DFT results

At the the study of doping limits (r²SCAN+rVV10, against HSE06's band edges) level, ZrSnO3 in R-3 shows a p-type Fermi-level pinning energy above the valence-band maximum of 0.54 eV.
At the HSE06 hybrid DFT level, kyawthuite (bismuth antimonate) in C2/c shows a net magnetization of 0.00 Bohr magnetons per atom.
According to r2SCAN meta-GGA, KBa2Bi3O9 in P-3m1 has an E_f of -1.77 eV per atom.
According to HSE06 hybrid DFT, Rb2Gd2Sb2Se9 in C2/m has a calculated E_g^dir of 1.70 eV.
According to HSE06+D3, Bi4Te3S3 in R3m has a V/N of 28.3 A^3/atom.
At the HSE06 with spin-orbit coupling level, NaBaIrH6 in F-43m shows a CBM k-linear spin-splitting strength (HSE06+SOC) of 0.20 eV Å, a proportion of Rashba-type spin texture at the CB edge calculated with HSE06 of 0.00 %, a fraction of the CBM spin texture along a single axis (HSE06) of 50 %, an overall proportion of CBM spin polarization along one axis from HSE06 of 33 %, a valley splitting at the valence band maximum (HSE06) of 0.000 meV and a difference between the minimum direct gap and the fundamental gap (HSE06+SOC) of 0.09 eV.
At the r2SCAN meta-GGA level, the (20-21) surface of ScHf3Zr2 in P-62m shows a WF of 3.40 eV.
At the HSE06 hybrid DFT level, Ag2CdSiO4 in I-4 shows a calculated E_g^dir of 2.23 eV and a calculated band gap including spin-orbit coupling of 1.23 eV.
According to r2SCAN meta-GGA, BeAl2SiN4 (110) in Pmn2_1 has an ionization potential (IP) of 6.08 eV.
At the r2SCAN meta-GGA level, the point defect Cl_i in ZnRuO4 in P2/c shows a lattice volume expansion due to a single chlorine interstitial of 22.9 Å3 and a net spin moment change of the simulation cell after inserting one chlorine atom of 2.97 μB.
According to r²SCAN+rVV10, Cu2BeSnTe4 in Pmn21 has a V/N of 26.6 A^3/atom.
According to the study of a defect (r²SCAN, along one configuration coordinate), the point defect C_N in CdGaON in Pca2_1 has a defect emission linewidth (FWHM) at T = 300 K of 0.37 eV and a Huang–Rhys parameter S of the defect center of 7.8.
At the HSE06 hybrid DFT level, LaScTeO6 in P-31c shows a calculated E_g of 5.32 eV.
According to HSE06+D3, Ag3SbSe4 in I-42m has a calculated E_g^dir of 0.64 eV, a calculated band gap including spin-orbit coupling of 0.55 eV, a mass density of 5.98 g/cc and an energy relative to the most stable decomposition products of 60 meV per atom.
At the r²SCAN+D4 level, Ga2SeS in Pnma shows a mass density of 4.47 g/cc and an energy relative to the most stable decomposition products of 6 meV per atom.
At the r2SCAN meta-GGA level, BaSrCaIn6O12 (11-20) in P-6 shows a surface formation energy of 1.08 J/m².